Compound  Symmetry  System  Functional  Remark  Quadrupole coupling eQVzz/h of ²⁷Al [MHz]  Field-gradient asymmetry η  Net spin on the atom (in its Voronoi cell) [electrons]  Net s spin on the atom (in its PAW sphere) [electrons]  Net p spin on the atom (in its PAW sphere) [electrons]  Net d spin on the atom (in its PAW sphere) [electrons]
wurtzite AlN  P63mc  Na on Al's site, charge +2, spin 1, about C3v symmetry, nucleus: Al with 4 N at 1.87 to 1.91 Å, 3.25 Å from the atom with the most spin, mean of 3 alike  HSE  the ground state is unsure; may be spin-contaminated  5.70  0.05  0.002  0.003  0.005  -0.004